Calculated properties

When triclinic PtCu4Ni2 (space group P-1, no. 2) is calculated with N12 (remark: doubtful: it includes the strain energy of another functional's geometry), the mixing energy relative to PtNi6 and PtCu6 in the R-3 structure is 2.859 meV atom⁻¹.
We ran r2SCAN+rVV10 on triclinic PtCu5Ni (space group P1, no. 1) (remark: doubtful: it includes the strain energy of another functional's geometry) and found that its mixing energy relative to PtNi6 and PtCu6 in the R-3 structure is 16.36 meV atom⁻¹.